Computed values

crystal; symmetry; method; result
F6KNiRh; Imma, #74; r²SCAN+U shifted to the HSE06 gap; "refractive index at 589 nm (along a) 1.60; refractive index at 589 nm (along b) 1.65; refractive index at 589 nm (along c) 1.58"
In4Sn4Sr; P4_2/nmc, #137; r²SCAN; "electrons per atom (filled shells, In 5s) 1.2; band centre from the Fermi level (filled shells, In 5s) -5.39 eV; electrons per atom (filled shells, In 5p) 2.0; band centre from the Fermi level (filled shells, In 5p) -3.54 eV; electrons per atom (filled shells, Sn 5s) 1.6; band centre from the Fermi level (filled shells, Sn 5s) -6.37 eV"
C4H12AgNS5; Cc, #9; r²SCAN+rVV10; "nearest neighbours (C–H) 1.09 Å; nearest neighbours (C–N) 1.49 Å; nearest neighbours (S–S) 2.05 Å; nearest neighbours (Ag–S) 2.52 Å"
Ge2NbO8Y; I-4m2, #119; r²SCAN; "electron mass (in the ab plane) 2.4 m_e; electron mass (along c) 5.1 m_e"